First-principles data

Formula & Symmetry & Case & Method & Remark & Principal ⁴⁷Ti hyperfine value (smallest in size) [MHz] & Principal ⁴⁷Ti hyperfine value (middle in size) [MHz] & Principal ⁴⁷Ti hyperfine value (largest in size) [MHz] & Core-polarization part of the isotropic ⁴⁷Ti hyperfine coupling [MHz] \\
\hline
rutile (titanium dioxide) & - & Mg_Ti-v_O associate, charge +1, spin 1/2, about C1 symmetry, nucleus: Ti with 5 O at 1.75 to 1.99 Å, 1.99 Å from the atom with the most spin & hybrid DFT (HSE06) & this charge is never the stable one & 4.60 & 5.09 & 5.27 & -1.57 \\
monoclinic hafnium oxide & - & Sn_Hf-Ti_Hf associate, charge +1, spin 1/2, about C1 symmetry, nucleus: Ti with 7 O at 1.89 to 2.24 Å, part of the defect, 2.06 Å from the atom with the most spin & hybrid DFT (HSE06) & transition-metal guests' couplings missed their lab check; much of the isotropic part may be the PAW potential's error; the orbital term is left out, and may be large & 2.82 & 3.53 & 3.73 & -1.88 \\
wurtzite aluminum nitride & - & Be_Al-Ti_Al associate, charge +1, spin 1/2, about Cs symmetry, nucleus: Ti with 4 N at 1.91 Å, part of the defect, 5.0 Å from the atom with the most spin & hybrid DFT (HSE06) & transition-metal guests' couplings missed their lab check & -1.72 & -1.76 & -2.17 & 0.17 \\
tetragonal strontium titanate & No. 140 & Tc_Ti defect, charge 0, spin 3/2, about C1 symmetry, nucleus: Ti with 6 O at 1.88 to 2.05 Å, 3.9 Å from the atom with the most spin, mean of 3 alike & hybrid DFT (HSE06) & hardly checked against measurements for such a metal; some of the distortion may be the host's own & 0.74 & 0.91 & 0.93 & 0.33 \\